First-principles data

r²SCAN gives wz-Al0.75Sc0.25N with a cation-site B concentration of 12.5% (stress-free, single Al30Sc12B6N48 special quasirandom structure, collective polarization reversal through the hexagonal-BN-like intermediate) a spontaneous polarization Ps (half the switched charge along c) of 115.3 μC cm⁻².

LDA predicts that wz-Al0.75Sc0.25N with a cation-site Y concentration of 8.33% ((0001) film with εxx = εyy = +3% in the film plane, one Al32Sc12Y4N48 SQS supercell, all dipoles reversed together via the layered hexagonal structure) has a spontaneous polarization Ps (half the switched charge along c) of 82.6 μC cm⁻².

PBEsol predicts that wz-Ga0.75Sc0.25N with a cation-site Al concentration of 16.7% (stress-free, single Ga28Sc12Al8N48 special quasirandom structure, collective polarization reversal through the hexagonal-BN-like intermediate) has a spontaneous polarization Ps (half the switched charge along c) of 120.6 μC cm⁻².

r²SCAN predicts that wz-Ga0.75Sc0.25N with a cation-site Y concentration of 8.33% (stress-free, single Ga32Sc12Y4N48 special quasirandom structure, collective polarization reversal through the hexagonal-BN-like intermediate) has a spontaneous polarization Ps (half the switched charge along c) of 112.9 μC cm⁻².

r²SCAN predicts that wz-Al0.67Sc0.33N with a cation-site Ga concentration of 8.33% ((0001) film with εxx = εyy = -2% in the film plane, one Al28Sc16Ga4N48 SQS supercell, all dipoles reversed together via the layered hexagonal structure) has a spontaneous polarization Ps (half the switched charge along c) of 124.1 μC cm⁻².

r2SCAN+rVV10 predicts that wurtzite Ga0.75Sc0.25N doped with O (12.5% of anion sites), charge-compensated by cation vacancies (4.17% of cation sites) (stress-free, single Ga34Sc12N42O6 special quasirandom structure, collective polarization reversal through the hexagonal-BN-like intermediate) has a spontaneous polarization Ps (half the switched charge along c) of 109.6 μC cm⁻², a mean anion displacement relative to the cations of 1.147 Å and an anion effective charge Z_eff averaged over its displacement of -2.87 e.

LDA gives wurtzite Al0.67Sc0.33N with B on 4.17% of the cation sites (stress-free, one quasi-random Al30Sc16B2N48 cell, uniform polarization reversal through the layered hexagonal structure) a spontaneous polarization Ps (half the switched charge along c) of 106.1 μC cm⁻².

r2SCAN+rVV10 gives wz-GaN with a cation-site Y concentration of 16.7% ((0001) film with εxx = εyy = -3% in the film plane, one Ga40Y8N48 SQS supercell, all dipoles reversed together via the layered hexagonal structure) a spontaneous polarization Ps (half the switched charge along c) of 135.1 μC cm⁻², a mean anion displacement relative to the cations of 1.382 Å and an anion effective charge Z_eff averaged over its displacement of -2.88 e.

r²SCAN gives wz-Zn0.67Mg0.33O with Ga and compensating vacancies on 12.5% and 6.25% of the cation lattice sites, respectively (stress-free, single Zn23Mg16Ga6O48 special quasirandom structure, collective polarization reversal through the hexagonal-BN-like intermediate) a spontaneous polarization Ps (half the switched charge along c) of 74.0 μC cm⁻².

r2SCAN+rVV10 gives wurtzite AlN with Sc on 8.33% of the cation sites ((0001) film at +2% biaxial strain, one quasi-random Al44Sc4N48 cell, uniform polarization reversal through the layered hexagonal structure) a spontaneous polarization Ps (half the switched charge along c) of 119.1 μC cm⁻², a mean anion displacement relative to the cations of 1.070 Å and an anion effective charge Z_eff averaged over its displacement of -3.04 e.

PBEsol gives wz-GaN with a cation-site Sc concentration of 8.33% (stress-free, single Ga44Sc4N48 special quasirandom structure, collective polarization reversal through the hexagonal-BN-like intermediate) a spontaneous polarization Ps (half the switched charge along c) of 130.1 μC cm⁻².

r2SCAN+rVV10 gives wz-ZnO with a cation-site Mg concentration of 66.7% ((0001) film with εxx = εyy = -1% in the film plane, one Mg32Zn16O48 SQS supercell, all dipoles reversed together via the layered hexagonal structure) a spontaneous polarization Ps (half the switched charge along c) of 83.2 μC cm⁻², a mean anion displacement relative to the cations of 1.214 Å and an anion effective charge Z_eff averaged over its displacement of -1.99 e.